Computed values

crystal & system & method & remark & F binding energy with E$_F$ at the valence band edge of a-InGaZnO$_4$ (free-atom reference, positive = bound) [eV] & energy required to remove the F atom to a free atom, with the Fermi level at midgap of amorphous InGaZnO$_4$ [eV] \\
\hline
an O vacancy with added F near the interface of amorphous SiO2 on amorphous InGaZnO4 & 0.1 Å into the amorphous SiO2 from interface 2 & r²SCAN & one site in one model; a nearby site is lower; a lower state of another sort isn't counted; not checked against measurements & 5.44 & 6.20 \\